Calculated properties

Crystal & Space group & System & Theory & Remark & Result & measured \\
\hline
Na$_{3}$Ag$_{2}$F$_{5}$ & Immm & - & DFT (PBE) & without LO-TO splitting & highest Γ-point phonon frequency 325 cm⁻¹ & - \\
RuNi & R-3m & - & DFT-LDA & - & density of electronic states g(E) within roughly 0.2 eV on either side of the Fermi level 1.398 states/eV per atom; average v$_{F}$ 3.546 10⁵ m/s & - \\
Rb$_{2}$SnBr$_{3}$Cl$_{3}$ & Fmm2 & - & DFT (PBE) & - & maximum zone-centre vibrational frequency of the computational cell 276.1 cm⁻¹ & - \\
orthorhombic SiS$_{2}$ & - & aluminum-for-silicon substitution (AlSi), sublattice concentration 1/16 & r²SCAN+D3(BJ) & - & length of lattice vector a 5.414 Å; unit-cell edge length b 9.725 Å; cell parameter along the c axis 5.530 Å; ⟨d$_{NN}$⟩ (dopant site, 4-fold coordination) 2.244 Å; relative variation of the volume per atom -0.012 % & - \\
CaAl$_{2}$PbSi & P3m1 & - & PET-OMat-S (machine-learned potential) & without LO-TO splitting & highest Γ-point phonon frequency 330 cm⁻¹ & - \\
wurtzite AlN & - & zinc-for-aluminum substitution (ZnAl), Zn doping level: 25% & DFT (PBEsol) & - & calculated widest band gap in the vicinity of the Fermi level 2.885 eV; calculated gap between the highest occupied and lowest unoccupied levels 0.000 eV & undoped AlN (2H, P63mc): band gap = 6.2 eV (direct) \\
Mn$_{2}$Pt$_{2}$SnSb & R3m & - & DFT (PBE) & - & density of electronic states g(E) within roughly 0.4 eV on either side of the Fermi level 0.398 states/eV per atom; spin polarization ratio near the Fermi energy 17.15 %; max. atomic spin moment m$_{s}$ 3.912 Bohr magnetons & - \\
ordered ZnS$_{0.5}$Se$_{0.5}$ & P3m1 & (11-20) surface, t$_{film}$ = 7.8 Å & revTPSS & - & ionization potential (IP) 6.05 eV & - \\